Simulation summary

1. initially clean monoclinic WO3(001) with 1.8 O per nm² each replaced by 2 F, cell area 1.08 nm²: r²SCAN+rVV10 avg. Bader partial charge prior to modification, surface W binding 1 added F 3.12 e, average Bader charge on surface W atoms with 1 added F, after surface modification 3.23 e, mean d(W–O) of intact back bonds, pre-modification, surface W receiving 1 added F 1.929 Å, average length of the unbroken W–O back bonds after surface modification, for surface W atoms with 1 added F attached 1.916 Å
2. P42/nmc Hf0.5Zr0.5O2 containing 6.25 cation% Gd, 3.12 cation% Ge and compensating vacancies on 1.56% of O sites, fully relaxed Zr15Hf14Gd2GeO63 supercell, one special quasi-random structure: HSE06 (remark: not checked against measurements) shortest axis of the pseudocubic unit cell 5.092 Å, middle pseudocubic lattice parameter 5.093 Å, longest edge of the pseudocubic cell 5.172 Å
3. bixbyite yttrium sesquioxide, Al–Ge complex (AlY–GeY), lowest formation energy configuration for each q: r2SCAN (remark: its two charges lie on unlike sites or axes; not checked against measurements) transition level ε(+/-) measured from the VBM 2.84 eV, rate of change with pressure of E_T − E_V for the (+1/-1) level 50 meV/GPa, rate of change with pressure of E_C − E_T for the (+1/-1) level -23 meV/GPa
4. reaction Ti(HN(CH3)2)CpN* → TiCpN* + HN(CH3)2* on N/Ti-terminated TiN(100): optB88-vdW//rev-vdW-DF2 (remark: this method puts whole depositions too far uphill) surface reaction energy ΔE, each adsorbate in its own cell 0.09 eV
5. zirconium(IV) silicate (space group I41/amd), Al–P complex (AlSi–PSi), charge +1, spin 1/2, about Cs symmetry, nucleus: Si with 4 O at 1.62 to 1.63 Å, 3.54 Å from the atom with the most spin, mean of 2 alike: HSE06 (remark: the isotropic part lacks core polarization) isotropic ²⁹Si hyperfine parameter A_iso 1.21 MHz, ²⁹Si dipolar hyperfine coupling T (A∥ = a_iso + 2T) -0.32 MHz
6. a single Ni adatom at a B step (with a triangular microfacet) of Au(111): transition-state theory on r²SCAN+rVV10 (remark: this method missed its lab check on barriers; the adatom is metastable, as it's lower once it enters or rearranges the surface; only a scale, as the barrier is under 3 kT) terrace hopping rate per path at 250 °C 1.3e+11 s⁻¹, terrace hopping rate per path at 400 °C 2.2e+11 s⁻¹
7. bare Al(111) surface, surface Al atom (bonded to 9 Al, and to O of the adsorbate; level with the adsorbate-free surface's top heavy atom; one of 2 alike) beside reacted H2O2 (split into H2O (on Al) and O (on Al)), areal coverage of 0.91 per square nanometer: RPBE ΔSCF on r²SCAN+rVV10 geometries (remark: its lab check passed, but had no case like this; other products may be lower) E_B(Al 2p3/2) (E_F = 0, calibrated to one experimental line) 73.11 eV, Al 2p3/2 relative binding energy (substrate line set to zero) 0.46 eV
8. methyl-terminated OSG (SiCOH) with Me/Si = 1.0 (Si22C22O33H66 cell), reaction Si-O + CH3OH → Si-OCH3 + H-O of one molecule with one Si-O bond, at the TS for a typical Si–O bond with length 1.63 Å and Si–O–Si angle 148°, attacked Si having 3 O and 1 C neighbors, leaving O having 2 Si: r²SCAN+rVV10 (remark: the glass is a bond-switching model) attacked-Si Bader charge 3.14 e, leaving O Bader charge -1.54 e, QTAIM charge of the molecule's O atom -1.33 e, net Bader charge on the transferring H 0.65 e
9. 4H-carborundum, Hg dopant on a Si site (HgSi), 4H polytype, charge 0, spin 1, on the hexagonal site of Si, about Cs symmetry, nucleus: C with 4 Si at 1.88 to 1.89 Å, 2.88 Å from the atom with the most spin, mean of 2 alike: DD-PBE0 on HSE06 geometries A_iso(¹³C) 6.74 MHz, axial component b of the carbon-13 hyperfine tensor (A∥ = a + 2b) 2.56 MHz, net spin within the atom's Voronoi cell 0.046 electrons
10. initially bare amorphous InGaZnO4 surface modified by 3.4 added HCl per nm², recoil ejection of Cl from the surface, Cl atom 0.01 Å below the topmost atom, with 1 Cl-In bond to the surface, 4.921 eV recoil along the outward surface normal, 1.16 nm² cell, 0 K, single trajectory: r²SCAN molecular dynamics (remark: the fragment may still share charge with the slab where its flight was stopped; a learned potential made the glass) peak pull-back force F_max(Cl) 1.87 eV/Å, height gained by the chlorine atom at the force maximum 0.80 Å, off-normal flight angle at the point of Cl escape 25 degrees, E_∥ of Cl as it clears the surface 0.26 eV, kinetic energy E_k of the slab as the chlorine atom comes free of the surface 0.23 eV, maximum atomic displacement in the slab as the Cl atom clears the surface 0.63 Å
11. reaction CH3OH* → CH3* + OH* on Ir(111) precovered with 1.9 hfac per nm², 1.61 nm² cell, hfac: hexafluoroacetylacetonate: harmonic transition-state theory on RPBE//rev-vdW-DF2 (remark: the reactant is unbound in this method, so this means little) base-10 logarithm of the forward reaction rate constant in s⁻¹ at 200 °C -10.6, base-10 logarithm of the forward reaction rate constant in s⁻¹ at 300 °C -6.5, base-10 logarithm of the forward reaction rate constant in s⁻¹ at 400 °C -3.5
12. ionizing collision of an electron with a free WF5(SH) molecule producing WF4(SH) + F⁺ + 2e: CCSD(T)//ωB97X-D3(BJ) (remark: not checked against measurements; some of this molecule's thresholds have a large triples correction) minimum energy thermochemically required for the reaction at 0 K 21.48 eV
13. gaseous InF3(thf), name: trifluoro(tetrahydrofuran)indium: binary-encounter-Bethe (BEB) theory on G0W0 levels//ωB97X-D3(BJ) (remark: not checked against measurements) total electron ionization cross section at 100 eV 18.9 Å², total electron ionization cross section at 200 eV 16.5 Å², total electron ionization cross section at 500 eV 10.4 Å², total electron ionization cross section at 1000 eV 6.55 Å²
14. copper (space group Fm-3m), solute element Ge at the (111)-oriented free surface, unreconstructed vicinal (557), A-type steps, 12.4 Å terraces, Ge substituting for a mid-terrace surface Cu atom, one per 7.6 Å of step length: PBEsol height relative to the unrelaxed terrace 0.15 Å, nearest Ge–Cu separation 2.51 Å
15. aluminium nitride, O in an interstitial position (O_i), total magnetic moment 1 μB for q = -1 and 0 μB for q = -2, metastable configuration at q = -2: HISS (remark: one charge is never the lowest (negative U); one vibration describes it poorly; such barriers missed their lab check, and real ones can be far lower) ΔE_b for electron capture, q = -1 (classical, from potential energy curves along the configuration coordinate) 0.24 eV, Marcus-theory energy barrier to electron capture, initial charge -1 0.23 eV, ΔE_b for hole capture, q = -2 (classical, from potential energy curves along the configuration coordinate) 1.82 eV, nonradiative hole capture barrier in the Marcus approximation, charge state -2 before capture 0.38 eV
16. monoclinic HfO2(001) between TaN(001) electrodes, interstitial H (1.8 Å into the monoclinic HfO2(001) from the electrode's outer plane; nearest its centre are H at 0.0 Å, Ta at 1.9 Å and Hf at 2.0 Å) in a stack: PBEsol on r²SCAN geometries (remark: atoms' shifts narrowly missed their lab check; one small model of the interface; the stack has a lower, rebuilt form) defect-induced initial-state Ta 4f core-level shift for one atom 1.9 Å from the defect center -0.09 eV, defect-induced initial-state Hf 4f core-level shift for one atom 2.0 Å from the defect center 0.05 eV, defect-induced initial-state Hf 4f core-level shift for one atom 2.3 Å from the defect center 0.33 eV, defect-induced initial-state O 1s core-level shift for one atom 2.3 Å from the defect center 0.05 eV, defect-induced initial-state N 1s core-level shift for one atom 2.6 Å from the defect center 0.05 eV, defect-induced initial-state N 1s core-level shift for one atom 2.7 Å from the defect center -0.71 eV